DFT results

## Rb2NaAgTiSe4 [C222]
r²SCAN results
distance from Se to its farthest first-shell neighbor: 2.833 angstrom

## BaSeBr [#71], [010] axis strained uniaxially by -3%
r²SCAN results
distance from Se to its farthest first-shell neighbor: 2.404 angstrom
mean transverse normal strain: 0.915 %

## Ag2HgGeSe2Te2 [Fmm2], +1.5% uniaxial strain along [100]
r²SCAN results
distance from Se to its farthest first-shell neighbor: 2.853 angstrom
mean transverse normal strain: -0.535 %

## Zr2SSe2Te [Pm], +1.6% uniaxial strain along [001]
r2SCAN+D3(BJ) results
distance from Se to its farthest first-shell neighbor: 2.711 angstrom
mean transverse normal strain: -0.313 %

## ZnMgCd$_4$Se$_5$Te [#8], (001) in-plane biaxial strain of -2%
HSE results
distance from Se to its farthest first-shell neighbor: 2.686 angstrom
relative change in the (001) interplanar spacing: 2.151 %

## Hg$_2$Te$_2$Se$_3$S [#8], (001) in-plane biaxial strain of -1.5%
r2SCAN+D3(BJ) results
distance from Se to its farthest first-shell neighbor: 2.790 angstrom
relative change in the (001) interplanar spacing: 0.784 %

## HfSnPt$_2$Se$_8$ (hafnium tin platinum selenide) [#10], [100] axis strained uniaxially by -2.4%
r2SCAN+D3(BJ) results
distance from Se to its farthest first-shell neighbor: 2.689 angstrom
mean transverse normal strain: 0.694 %

## Cd$_3$PbSe$_3$Te [#25], (010) in-plane biaxial strain of -1.5%
r²SCAN results
distance from Se to its farthest first-shell neighbor: 2.989 angstrom
relative change in the (010) interplanar spacing: 1.922 %

## Y$_6$C$_3$Se$_2$S [#12], (001) in-plane biaxial strain of +1.5%
r²SCAN results
distance from Se to its farthest first-shell neighbor: 2.919 angstrom
relative change in the (001) interplanar spacing: -0.807 %

## HgSb$_2$Se$_2$Cl$_2$ [#12], (001) in-plane biaxial strain of +0.8%
r²SCAN results
distance from Se to its farthest first-shell neighbor: 2.794 angstrom
relative change in the (001) interplanar spacing: -0.763 %

## Hg$_5$CdS$_2$Se$_4$ [#1], (001) in-plane biaxial strain of +1%
r²SCAN results
distance from Se to its farthest first-shell neighbor: 2.688 angstrom
relative change in the (001) interplanar spacing: -1.093 %

## Cd6Te5Se [Cm], +1.5% biaxial strain in the (010) plane
HSE results
distance from Se to its farthest first-shell neighbor: 2.734 angstrom
relative change in the (010) interplanar spacing: -1.355 %

## MgGa2Se3Te [P1], +0.75% uniaxial strain along [010]
r²SCAN results
distance from Se to its farthest first-shell neighbor: 2.601 angstrom
mean transverse normal strain: -0.237 %

## CsCuSe [Cmcm], -1.2% uniaxial strain along [100]
r²SCAN results
distance from Se to its farthest first-shell neighbor: 2.268 angstrom
mean transverse normal strain: 0.311 %

## Mg$_3$SSe$_2$ [#71]
r²SCAN results
distance from Se to its farthest first-shell neighbor: 2.751 angstrom

## RuPSe [#14], at 3 gigapascals
r²SCAN results
distance from Se to its farthest first-shell neighbor: 2.432 angstrom
ΔV/V: -1.738 %

## Sc3BiSeTe5 [Cm], +1% biaxial strain in the (100) plane
r2SCAN+rVV10 results
distance from Se to its farthest first-shell neighbor: 3.352 angstrom
relative change in the (100) interplanar spacing: -0.707 %